First-principles data

1. orthorhombic hafnium oxide (Pca21), In incorporated on the Hf sublattice (In_{Hf}), charge -2, spin 1/2, about C1 symmetry, nucleus: O with 3 Hf at 2.09 to 2.20 Å and 1 In at 2.41 Å, 2.41 Å from the atom with the most spin: r2SCAN on HSE06 geometries (remark: this charge is never the stable one; the electron may be partly the host's own) quadrupole coupling eQVzz/h of ¹⁷O -1.15 MHz, net spin on the atom (in its Voronoi cell) 0.033 electrons